{"compound": "trigonal TiHf5C6", "space_group": "P-3m1", "method": "r2SCAN+SOC", "density of states N(E) averaged over approximately E_F ± 0.4 eV [states/eV per atom]": 0.127}
{"compound": "W3Ti5Si8", "space_group": "Pmm2", "system": "neutral Si vacancy (site 3 of 4), 32-atom cell", "method": "r2SCAN+D3(BJ)", "density of states N(E) averaged over approximately E_F ± 0.4 eV [states/eV per atom]": 0.555}
{"compound": "monoclinic Cu4Pt3", "space_group": "C2/m", "system": "(100) surface plane, film 15.6 angstroms in thickness", "method": "EAM (force field)", "surface energy γ [J m⁻²]": 2.28}
{"compound": "TiS2", "system": "sheet", "method": "DFT-PBEsol", "a-axis lattice constant [Å]": 3.350, "distance between the outermost atomic planes [Å]": 2.849}
{"compound": "trigonal Al2NiTi", "space_group": "P3m1", "method": "PBEsol+U", "density of states N(E) averaged over approximately E_F ± 0.4 eV [states/eV per atom]": 0.626}
{"compound": "Ag5Se4", "space_group": "I4/m", "method": "DFT-PBEsol", "C33 [GPa]": 70.15, "C44 [GPa]": 3.74, "Voigt-Reuss-Hill Poisson ratio ν_VRH": 0.444, "longitudinal acoustic velocity (polycrystalline average) [km s⁻¹]": 3.003, "polycrystalline transverse sound velocity [km s⁻¹]": 0.952, "Debye temperature Θ_D from the average sound velocity [K]": 111.7}
{"compound": "trigonal Sr3P2", "space_group": "P-3m1", "system": "(10-10) surface plane, film 17.6 angstroms in thickness", "method": "DFT-r2SCAN", "ionization potential [eV]": 3.34}
{"compound": "MgSc3Au2", "space_group": "Pmc21", "method": "DFT-HSE06", "density of states N(E) averaged over approximately E_F ± 0.4 eV [states/eV per atom]": 0.445}
{"compound": "hexagonal CaHSBr", "space_group": "P63mc", "system": "(11-20) surface plane, film 6.5 angstroms in thickness", "method": "DFT-HSE06", "EA [eV]": 1.85}
{"compound": "monoclinic WYN3", "space_group": "C2/c", "method": "DFT-r2SCAN", "shortest interatomic contact [Å]": 1.786}
{"compound": "tetragonal ScSbO4", "space_group": "I41md", "method": "RS-DDH", "calculated widest band gap in the vicinity of the Fermi level [eV]": 3.362, "calculated energy separation between the highest filled and lowest empty states [eV]": 3.362}
{"compound": "In2Al3GaN6", "space_group": "Pm", "method": "DFT-HSE06", "mean atomic volume [Å^3/atom]": 12.1}
{"compound": "tetragonal SiSe2", "space_group": "P-4m2", "system": "two-dimensional crystal, 2 layers thick", "method": "rVV10", "m_h* (harmonic average over directions) [m_0]": 0.530}
{"compound": "monoclinic ordered Zr0.5Ti0.5Se2", "space_group": "P2/m", "system": "arsenic at the selenium position (AsSe) (next to 1 Ti and 2 Zr), 1 out of 16", "method": "DFT (LDA)", "remark": "doubtful: it includes the strain energy of another functional's geometry", "substitution energy E_sub [eV]": 1.56}
{"compound": "PdCu3N", "space_group": "Pm-3m", "system": "P substituting for N, 1 in 7", "method": "HSE12s", "remark": "doubtful: the k-points may have missed a band edge, or a crossing of bands", "density of states N(E) averaged over approximately E_F ± 0.4 eV [states/eV per atom]": 0.056}
{"compound": "monoclinic Ag4Mg7Ca3", "space_group": "C2/m", "system": "zinc at the magnesium position (ZnMg) (site 4 of 4), 1 out of 21", "method": "MACE-MPA-0 (machine-learned potential)", "substitution energy E_sub [eV]": -0.06}
{"compound": "hexagonal Zn3Cu2Hf3", "space_group": "P-62m", "system": "neutral copper antisite on the zinc site (CuZn), 24 atoms per supercell, pure elements as reference", "method": "MACE-MPA-0 (machine-learned potential)", "remark": "doubtful: it relaxed to a cell whose proportions differ from the given one's by over 8%", "formation energy E_f [eV]": 0.23}
{"compound": "tetragonal ZrYGe", "space_group": "I4/mmm", "system": "aluminum at the germanium position (AlGe), 1 out of 10", "method": "DFT-HSE06", "substitution energy E_sub [eV]": 1.48}
{"compound": "tetragonal ZnAuPd2", "space_group": "P4/mmm", "method": "r2SCAN+SOC", "density of states N(E) averaged over approximately E_F ± 0.4 eV [states/eV per atom]": 0.258}
{"compound": "tetragonal Rh4Mo", "space_group": "I4/m", "system": "(110) surface plane, film 4.3 angstroms in thickness", "method": "DFT-r2SCAN", "average distance from each atom to its closest neighbor [Å]": 2.543, "separation of the film's two opposite outermost atomic planes [Å]": 3.143, "shortest interatomic contact [Å]": 2.530}
{"compound": "monoclinic ZrKSe2F", "space_group": "P21/m", "method": "r2SCAN+SOC", "remark": "doubtful", "conduction-band effective mass [m_0]": 0.78}
{"compound": "rhombohedral CuNiBa2", "space_group": "R3m", "system": "(11-20) surface plane, film 4.3 angstroms in thickness", "method": "DFT-PBEsol", "density of states N(E) averaged over approximately E_F ± 0.2 eV [states/eV per atom]": 0.986}
{"compound": "hexagonal Ti5Zr", "space_group": "P-62m", "system": "(10-10) surface plane, film 17.7 angstroms in thickness", "method": "DFT-r2SCAN", "surface energy γ [J m⁻²]": 2.11}
{"compound": "WMoRuIr", "space_group": "Pmmm", "system": "neutral Ru-on-Mo antisite, 32-atom cell", "method": "DFT-r2SCAN", "mean outward NN displacement Δr around the defect [Å]": -0.029, "largest host-atom relaxation distance [Å]": 0.053}
{"compound": "tetragonal Sn4AlAg3Ca2", "space_group": "P-4m2", "system": "neutral silver vacancy (VAg) (5-fold site), cell size N_atoms = 30", "method": "DFT-PBEsol", "density of states N(E) averaged over approximately E_F ± 0.4 eV [states/eV per atom]": 0.279}
{"compound": "orthorhombic CoAgF4", "space_group": "Cmmm", "system": "(010) surface plane, film 10.9 angstroms in thickness", "method": "PBEsol+U", "remark": "not the ground state", "largest atomic spin magnetic moment [Bohr magnetons]": 3.165}
{"compound": "cubic CrV", "space_group": "Fd-3m", "system": "(111) surface plane, film 10.0 angstroms in thickness", "method": "DFT-PBEsol", "density of states N(E) averaged over approximately E_F ± 0.2 eV [states/eV per atom]": 1.078}
{"compound": "trigonal Ti2ZrTe6", "space_group": "P-31m", "method": "DFT (LDA)", "heat of formation [eV per atom]": -0.80}
{"compound": "tetragonal Au3MnTi4", "space_group": "P4/mmm", "system": "zirconium at the titanium position (ZrTi) (13-fold site), doped with 25% zirconium", "method": "DFT-PBEsol", "density of states N(E) averaged over approximately E_F ± 0.4 eV [states/eV per atom]": 1.012, "electron spin polarization in an energy window around E_F [%]": 2.11, "M_tot per cell [Bohr magnetons]": 1.202, "largest atomic spin magnetic moment [Bohr magnetons]": 0.516}
{"compound": "2H-YCuO2", "space_group": "P63/mmc", "system": "(11-20) surface, 3.5 Å film", "method": "DFT-HSE06", "ionization potential [eV]": 5.79}
{"compound": "K2LaO6At", "space_group": "Fm-3m", "system": "(110) surface, 6.1 Å film", "method": "PET-MAD-S 1.6 (machine-learned potential)", "surface energy γ [J m⁻²]": 0.98}
{"compound": "tetragonal Co3ZrTi2", "space_group": "P4/mmm", "method": "optB86b-vdW", "density of states N(E) averaged over approximately E_F ± 0.4 eV [states/eV per atom]": 0.950}